When an O atom (bonded to 2 In and 1 Zn; 3.16 Å from the defect) at an O vacancy holding two H (charge 0; as two H on metals; the missing O was bonded to 3 In and 1 Ga; nearest metals Ga at 1.9 Å, In at 2.3 Å, In at 2.4 Å, In at 2.8 Å and Zn at 3.3 Å) in low-density a-InGaZnO4 model with ρ = 5.53 g·cm⁻³ is calculated with HSE06 on r2SCAN geometries (remark: such values missed their lab check; a learned potential made the glass; includes a lasting rearrangement of the glass), the ¹⁷O quadrupolar coupling constant C_Q is 5.67 MHz.
When Co solute in Ag (elemental silver) (Fm-3m, cubic) is calculated with RPBE on r2SCAN geometries (remark: the same calculation in r2SCAN missed its lab check on differences between solutes), the activation energy for vacancy-mediated diffusion at equilibrium, referenced to the most stable site is 1.28 eV.
We ran DFT (r2SCAN) on an O atom (bonded to 3 In; 2.96 Å from the defect) at interstitial H (charge -1; as H on metal; nearest metals In at 1.8 Å, In at 2.0 Å, Ga at 3.2 Å, Zn at 3.3 Å and Ga at 3.5 Å) in a-In–Ga–Zn–O with cation ratio In:Ga:Zn = 3:1:1 (remark: not checked against measurements; a learned potential made the glass; usually not the lowest form at this charge; without the cell's charged background, about 0.2 eV higher per unit of positive charge; with the core hole its sign may differ) and found that its initial-state O 1s core-level shift (CLS) from the mean O binding energy in the defect-free film is -0.19 eV and its change in the atom's initial-state O 1s binding energy on introducing the defect is -0.04 eV.
When an ordered monolayer of the amine C6H7N (R-NH2 → RNH2*, R = phenyl) on bare Pd(111) (4.36 molecules per nm², 2 per cell) is calculated with BEEF-vdW on rev-vdW-DF2 geometries (remark: this kind of calculation missed its lab check; r2SCAN+rVV10's magnetism here may be an artefact; such changes were mostly too negative; not every molecule is bonded to the surface), the Φ_coated − Φ_uncoated is -1.65 eV.
When an O atom (bonded to 1 In, 2 Ga and 1 Zn; 3.38 Å from the defect) at interstitial H (charge +1; as a hydroxyl; nearest metals Zn at 2.4 Å, Ga at 2.5 Å, Ga at 2.5 Å, In at 2.7 Å and In at 2.8 Å) in a-In–Ga–Zn–O with cation ratio In:Ga:Zn = 1:4:1 is calculated with HSE06 on r2SCAN geometries (remark: such values missed their lab check; a learned potential made the glass), the ¹⁷O quadrupolar coupling constant C_Q is 3.51 MHz.
We ran r2SCAN+rVV10 on a Ru atom (bonded to 6 C, and to 4 W of the surface) of intact adsorbed RuCp2 on clean (110) surface of tungsten (coverage 0.88 per nm²) (remark: partly dissociated, with a bond stretched by over 18%) and found that its smallest bond length d(Ru–C) is 2.22 Å, its Ru-C bond length (max) is 2.41 Å, its min. Ru-W bond length (to surface) is 2.49 Å, its d_max(Ru–W) to the surface is 2.92 Å and its height along the surface normal, measured from the adsorbate-free slab's topmost heavy atom is 2.0 Å.
When the [MoO2(C2HO4)2(H2O)] species in an aqueous medium (distorted octahedral, singlet, ligand bound by 3 carboxyl O, protonated at carboxyl O ×2; ligand, in any protonation state: oxalate) is calculated with B3LYP-D4/C-PCM with no outer waters, the highest harmonic vibrational frequency is 3778 cm-1.
We ran DD-PBE0 on HSE06 geometries on a Be_In center in c-indium(III) oxide (charge +1, spin 1, on the In site with 6 O at a mean 2.19 Å, about C1 symmetry, nucleus: In with 6 O at 2.11 to 2.25 Å, 2.25 Å from the atom with the most spin) (remark: a lower, rearranged state exists) and found that its ¹¹⁵In nuclear quadrupole coupling constant is 160 MHz and its Voronoi spin population of the atom is -0.005 electrons.
When tin in place of an tantalum atom in amorphous Ni50Ta50 (mean over sites) is calculated with RPBE on r2SCAN geometries (remark: the same calculation in r2SCAN missed its lab check; a learned potential made the glass; only 2 sites gave a value; sites were chosen for an easy hop of the host's atom), the excess activation energy of vacancy-mediated hopping over Ta's own (hop barrier difference less vacancy binding) is -0.58 eV.
When Hf on Al's site next to Hf on Al's site in wurtzite AlN (P63mc) (charge -1, spin 1/2, about Cs symmetry, nucleus: Al with 4 N at 1.85 to 1.91 Å, 3.34 Å from the atom with the most spin, mean of 2 alike) is calculated with PBEsol on HSE06 geometries (remark: the isotropic part lacks core polarization), the ²⁷Al isotropic hyperfine coupling constant is 5.29 MHz and the ²⁷Al dipolar hyperfine coupling b (A∥ = a_iso + 2b) is 0.37 MHz.
When the reaction SiHF2* → SiHF* + F* on Ir(100) is calculated with harmonic transition-state theory on rev-vdW-DF2 (remark: this method missed its lab check on barriers; only an estimate, as no saddle converged; further bonds break past the saddle), the log10 of the rate constant of the forward reaction in s⁻¹ at 200 °C is 5.8, the log10 of the rate constant of the forward reaction in s⁻¹ at 300 °C is 7.1, the log10 of the rate constant of the forward reaction in s⁻¹ at 400 °C is 8.0 and the common logarithm of the rate constant of the back reaction in s⁻¹ per site, at 300 °C and unit coverages is 13.1.
We ran r2SCAN molecular dynamics on one impact of a neutral 25 eV Ar atom on Cl/Si(100) at a coverage of 13.5 atoms/nm² (starting from the clean p(2×2) buckled-dimer surface) (incident along the normal, on a line that passes 1.76 Å from Cl 2.7 Å below the top and 1.50 Å from Si 7.7 Å below the top, slab at 0 K, depths below the host's highest atom, negative above it) (remark: one trajectory, not a mean) and found that its ΔE_pot(t = 1.2 fs) is -0.02 eV, its ΔE_pot(t = 7.1 fs) is 0.06 eV, its ΔE_pot(t = 13 fs) is 0.49 eV, its ΔE_pot(t = 19.1 fs) is 1.69 eV, its ΔE_pot(t = 25.3 fs) is 3.19 eV and its ΔE_pot(t = 31.7 fs) is 3.40 eV.
We ran r2SCAN-D4//ωB97X-D3(BJ) on the pre-reaction complex of the gas-phase oxidative addition RhCl(PF3) + HBr → RhHBrCl(PF3) (triplet) (remark: not checked against measurements) and found that its relative enthalpy at 298 K (vs. separated reactants) is -57.0 kJ mol⁻¹.
When Co(CH2CHCH2)(CO)3_ads + H_ads → Co(CO)3_ads + CH3CHCH2_ads on mixed Co/Si-terminated CoSi(100) pre-covered with 15.4 H per nm² (1.56 nm² cell) is calculated with optB88-vdW//rev-vdW-DF2 (remark: the same calculation in rev-vdW-DF2 missed its lab check on clean surfaces' barriers; an adsorbed state may be short-lived; the barrier may be too low, as DFT didn't follow the whole path; only an estimate, as no saddle converged; further bonds break past the saddle), the activation barrier from reactants adsorbed at infinite separation is 0.82 eV.
When a freestanding 1.17-nm-thick (001)-oriented thin film of TaAs (tantalum arsenide) (I41md, tetragonal) (8 atomic layers, unlike faces with the top one Ta-terminated, with 8.4 F atoms/nm² adsorbed in an ordered layer on the top face) is calculated with PBEsol on rescaled r2SCAN geometries (remark: not checked against measurements), the adsorption energy per F atom relative to ½ F2 (negative = bound, no ZPE) is -4.89 eV.
We ran DD-PBE0 on HSE06 geometries on Sc on Zr's site in monoclinic ZrO2 (P21/c) (charge 0, spin 1/2, about C1 symmetry, nucleus: Sc with 7 O at 2.06 to 2.35 Å, part of the defect, 2.2 Å from the atom with the most spin) (remark: not checked against measurements; a lower, rearranged state exists) and found that its eQV_zz/h at the ⁴⁵Sc nucleus is -13.0 MHz.
When boron out-diffusion at the Si-terminated MnP-type RhSi(011) surface (axes b < a < c, 1.3 B atoms/nm², from its most stable site up to 2.15 Å deep to that on the surface) is calculated with RPBE + harmonic transition-state theory on rescaled rev-vdW-DF2 geometries and vibrations (remark: not checked against measurements; metastable, as a structure with a displaced host atom lies lower), the decimal logarithm of the rate constant k in reciprocal seconds at 200 °C is 5.9, the decimal logarithm of the rate constant k in reciprocal seconds at 300 °C is 7.1 and the decimal logarithm of the rate constant k in reciprocal seconds at 400 °C is 8.0.
We ran DFT (r2SCAN) on an O atom (bonded to 1 In and 2 Ga at 1.88 to 2.23 Å) in amorphous In-Ga oxide (In:Ga = 3:1) (defect-free, quenched sample 5) (remark: such values missed their lab check; a learned potential made the glass) and found that its ¹⁷O quadrupolar coupling constant C_Q is 4.58 MHz and its η (EFG) is 0.69.
When a dangling bond on a Ge atom bound to three Si atoms in the vicinity of the unstrained Si0.75Ge0.25(001)–SiO2 interface (0.5 Å into the Si0.75Ge0.25 from interface 2, total charge 0, reaction: Ge• + H2O → Ge-OH + H) is calculated with r2SCAN + harmonic transition-state theory (remark: one path at one site in one model; the released atom ends up bonded, not free; an end point may not be fully relaxed; the products have a lower arrangement; only H's modes are counted; no tunnelling; not checked against measurements), the H/D KIE for the reverse step at 125 °C is 2.0 and the H/D KIE for the reverse step at 400 °C is 1.7.
We ran r2SCAN with a full core hole on an O atom (neighbours Ga at 1.80 Å (which has 4 O), Ga at 1.82 Å (3 O); 2.64 Å from the defect) at an O vacancy (charge 0; the missing O was bonded to 1 In and 2 Ga; nearest metals Ga at 1.3 Å, Ga at 1.8 Å, In at 2.4 Å, Ga at 3.3 Å and Ga at 3.6 Å) in amorphous In-Ga oxide (In:Ga = 1:5) (1 eV broadening, energy scale calibrated to ZnO's measured peak) (remark: not checked against measurements; a learned potential made the glass) and found that its X-ray absorption cross-section σ at O K-edge peak 1 of 5 is 0.75 Mb, its O K-edge XAS peak cross-section (peak 2 of 5) is 0.68 Mb, its O K-edge absorption cross section at the 3rd of 5 peaks is 0.79 Mb, its O K-edge absorption cross section at the 4th of 5 peaks is 0.59 Mb and its O K-edge absorption cross section at the 5th of 5 peaks is 0.52 Mb.
When an O atom (in C5H10O2; bonded to H and C; donating an H bond to O) of reacted tBuCOOH (turned into C6H13O2 (with CH3 from the slab, on Si)) on amorphous SiO2 with 2.1 OSiMe3 and 2.1 OH per nm² (coverage 0.69 per nm²) is calculated with r2SCAN on r2SCAN+rVV10 geometries (remark: one small patch, and a learned potential made the glass; the surface is metastable, as it has a lower form; other products may be lower), the Bader effective charge of oxygen in the ground state is -1.23 e, the final-state Bader charge of O, including the core-hole charge is -0.76 e and the core-hole-induced increase in the adsorbate's Bader electron count (overestimates CT) is 0.26.
We ran HSE06 on r2SCAN geometries on an In atom (neighbours O at 2.11, 2.12, 2.14, 2.19, 2.24 and 2.38 Å; nearest metal In at 3.13 Å; 4.39 Å from the defect) at an O vacancy with one H 2.0 Å away (charge 0; as H on metal; the missing O was bonded to 3 In and 1 Zn; the metals nearest to the vacant site are In at 1.9 Å, Ga at 1.9 Å, In at 2.5 Å, In at 3.0 Å and Zn at 3.0 Å) in amorphous In-Ga-Zn oxide (In:Ga:Zn = 4:1:1) (remark: not checked against measurements; a learned potential made the glass; the structure isn't a minimum in HSE06; it may ionize in a larger cell; this method's Ga and In couplings were 30 to 70% too small in two measured radicals; the isotropic part lacks core polarization; this form is never the stable one in HSE06) and found that its ¹¹⁵In isotropic hyperfine coupling constant is 34.9 MHz, its weakest principal hyperfine coupling to the indium-115 nucleus is 34.1 MHz, its ¹¹⁵In hyperfine coupling tensor principal component (intermediate in magnitude) is 34.4 MHz and its largest-magnitude principal value of the ¹¹⁵In hyperfine tensor is 36.2 MHz.
We ran DFT (r2SCAN) on the 12 non-hydroxyl O atoms (those within 4 Å of the defect) at interstitial H (charge +1; as a hydroxyl; nearest metals In at 2.6 Å, In at 2.6 Å, In at 2.9 Å, In at 3.4 Å and In at 3.5 Å) in amorphous In-Zn-O with In:Zn = 2:1 (remark: not checked against measurements; a learned potential made the glass; without the cell's charged background, about 0.2 eV higher per unit of positive charge) and found that its average initial-state O 1s BE shift vs. the same atoms in the defect-free cell is 0.10 eV.
When the Sn_Hf-Ta_Hf complex in monoclinic hafnia (net spin 1 μB at charge 0 and 0 μB at charge -1) is calculated with DFT (r2SCAN) (remark: one charge is never the lowest (negative U); the host also self-traps holes; such energies were too low in their lab check), the vertical transition energy for radiative hole capture, initial charge state -1 is 2.33 eV and the vertical valence-band-to-defect transition energy, initial charge 0 is 4.41 eV.